First-principles data

According to DFT-r2SCAN, orthorhombic ErGa (space group Cmcm, No. 63) has a nearest neighbours (Ga–Ga) of 2.58 Å and a nearest neighbours (Er–Ga) of 3.01 Å.
According to DFT-r2SCAN, monoclinic CoNi₂Pt (space group Cm, No. 8) has a nearest neighbours (Co–Ni) of 2.48 Å, a nearest neighbours (Ni–Ni) of 2.53 Å and a nearest neighbours (Ni–Pt) of 2.56 Å.
According to DFT-r2SCAN, monoclinic Sr₂CrNpS₆ (space group P2₁/c, No. 14) has a nearest neighbours (Cr–S) of 2.41 Å, a nearest neighbours (Np–S) of 2.58 Å and a nearest neighbours (Sr–S) of 2.98 Å.
According to r2SCAN+U+rVV10, trigonal CoPd₂O₆ (space group P-31m, No. 162) has a nearest neighbours (Co–O) of 1.90 Å and a nearest neighbours (Pd–O) of 1.99 Å.
According to r2SCAN+U, PaPuO4 (space group R-3m) has a nearest neighbours (Pa–O) of 2.18 Å and a nearest neighbours (Pu–O) of 2.44 Å.
At the r2SCAN+rVV10 level, tetragonal BaIn₂Bi (space group P4/mmm, No. 123) shows a nearest neighbours (Ba–Bi) of 3.50 Å and a nearest neighbours (In–In) of 3.50 Å.
According to DFT-r2SCAN, Cu4Zn5 (space group I4/mmm) has a nearest neighbours (Cu–Zn) of 2.55 Å.
At the DFT-r2SCAN level, Ba3Ga4Ge2 (space group C2/m) shows a nearest neighbours (Ga–Ga) of 2.47 Å, a nearest neighbours (Ga–Ge) of 2.54 Å, a nearest neighbours (Ba–Ga) of 3.52 Å and a nearest neighbours (Ba–Ge) of 3.54 Å.
At the DFT-r2SCAN level, orthorhombic Mn₃Ru (space group Immm, No. 71) shows a nearest neighbours (Mn–Mn) of 2.58 Å and a nearest neighbours (Mn–Ru) of 2.63 Å.
According to DFT-r2SCAN, rhombohedral MgAu₃Zn₃ (space group R-3, No. 148) has a nearest neighbours (Au–Zn) of 2.59 Å and a nearest neighbours (Mg–Au) of 2.77 Å.
At the r2SCAN+rVV10 level, Rb2AgMgCl5 (space group Cmc21) shows a nearest neighbours (Ag–Cl) of 2.43 Å, a nearest neighbours (Mg–Cl) of 2.44 Å and a nearest neighbours (Rb–Cl) of 3.16 Å.
According to DFT-r2SCAN, monoclinic Co₂PdPt₂ (space group C2/m, No. 12) has a nearest neighbours (Co–Co) of 2.58 Å, a nearest neighbours (Co–Pt) of 2.61 Å and a nearest neighbours (Pd–Pt) of 2.68 Å.
According to DFT-r2SCAN, Hg2IrF8 (space group C2/m) has a nearest neighbours (Ir–F) of 1.91 Å and a nearest neighbours (Hg–F) of 2.23 Å.
According to DFT-r2SCAN, D024 ZrPt₃ has a nearest neighbours (Pt–Pt) of 2.78 Å and a nearest neighbours (Zr–Pt) of 2.84 Å.
At the r2SCAN+rVV10 level, triclinic C₂₄H₃₂N₄O₆ (space group P-1, No. 2) shows a nearest neighbours (H–N) of 1.02 Å, a nearest neighbours (H–O) of 1.02 Å, a nearest neighbours (C–H) of 1.08 Å, a nearest neighbours (C–O) of 1.22 Å, a nearest neighbours (C–N) of 1.34 Å and a nearest neighbours (C–C) of 1.38 Å.
At the DFT-r2SCAN level, monoclinic AgZn₂Ga₈ (space group C2/m, No. 12) shows a nearest neighbours (Zn–Ga) of 2.59 Å, a nearest neighbours (Ga–Ga) of 2.61 Å and a nearest neighbours (Ag–Ga) of 2.64 Å.
According to DFT-r2SCAN, rhombohedral Mn₃Ni₃Sn₂ (space group R3m, No. 160) has a nearest neighbours (Mn–Ni) of 2.49 Å, a nearest neighbours (Ni–Sn) of 2.58 Å and a nearest neighbours (Mn–Mn) of 2.65 Å.
At the DFT-r2SCAN level, monoclinic NiPdTe₃ (space group Pm, No. 6) shows a nearest neighbours (Ni–Te) of 2.50 Å and a nearest neighbours (Pd–Te) of 2.62 Å.
At the r2SCAN+rVV10 level, monoclinic C₁₀H₈N₂O₄ (space group P2₁, No. 4) shows a nearest neighbours (C–H) of 1.08 Å, a nearest neighbours (C–O) of 1.21 Å, a nearest neighbours (O–N) of 1.23 Å, a nearest neighbours (C–C) of 1.39 Å and a nearest neighbours (C–N) of 1.40 Å.
At the r2SCAN+rVV10 level, monoclinic Ni₂FeSe₃ (space group P2₁/m, No. 11) shows a nearest neighbours (Ni–Se) of 2.32 Å and a nearest neighbours (Fe–Se) of 2.39 Å.
At the DFT-r2SCAN level, tetragonal Sc₃MgRh₂ (space group P4/mmm, No. 123) shows a nearest neighbours (Sc–Rh) of 2.75 Å and a nearest neighbours (Sc–Mg) of 3.19 Å.
At the DFT-r2SCAN level, TiV2B6 (space group P6/mmm) shows a nearest neighbours (B–B) of 1.71 Å, a nearest neighbours (V–B) of 2.31 Å and a nearest neighbours (Ti–B) of 2.32 Å.
At the DFT-r2SCAN level, cubic Mg₆Cu₁₆Si₇ (space group Fm-3m, No. 225) shows a nearest neighbours (Cu–Si) of 2.36 Å and a nearest neighbours (Mg–Cu) of 2.78 Å.
According to DFT-r2SCAN, monoclinic Li₂Ti₃S₆ (space group C2/m, No. 12) has a nearest neighbours (Ti–S) of 2.45 Å and a nearest neighbours (Li–S) of 2.59 Å.
At the DFT-r2SCAN level, tetragonal Ca₂AsH (space group P4/nmm, No. 129) shows a nearest neighbours (Ca–H) of 2.22 Å and a nearest neighbours (As–H) of 2.99 Å.
At the DFT-r2SCAN level, cubic Mn (space group P4₁32, No. 213) shows a nearest neighbours (Mn–Mn) of 2.48 Å.
According to DFT-r2SCAN, orthorhombic Ca₅LaTl₆ (space group Cmmm, No. 65) has a nearest neighbours (Ca–Tl) of 3.32 Å and a nearest neighbours (La–Tl) of 3.39 Å.
According to DFT-r2SCAN, monoclinic MgAlO(AsO₄) (space group C2/c, No. 15) has a nearest neighbours (As–O) of 1.69 Å, a nearest neighbours (Al–O) of 1.78 Å and a nearest neighbours (Mg–O) of 1.92 Å.
According to DFT-r2SCAN, monoclinic Ba₆O₅Se (space group C2/m, No. 12) has a nearest neighbours (Ba–O) of 2.61 Å and a nearest neighbours (Ba–Se) of 3.12 Å.
According to r2SCAN+rVV10, orthorhombic Cs₂CuNbTe₄ (space group Fddd, No. 70) has a nearest neighbours (Cu–Te) of 2.61 Å, a nearest neighbours (Nb–Te) of 2.62 Å and a nearest neighbours (Cs–Te) of 3.84 Å.
According to DFT-r2SCAN, trigonal LaNdCu₂O₄ (space group P-3m1, No. 164) has a nearest neighbours (Cu–O) of 1.80 Å, a nearest neighbours (Nd–O) of 2.41 Å and a nearest neighbours (La–O) of 2.43 Å.
At the r2SCAN+U+rVV10 level, monoclinic Pb₂MnO₂Cl₂ (space group C2/m, No. 12) shows a nearest neighbours (Mn–O) of 2.02 Å, a nearest neighbours (Pb–O) of 2.31 Å and a nearest neighbours (Mn–Cl) of 2.65 Å.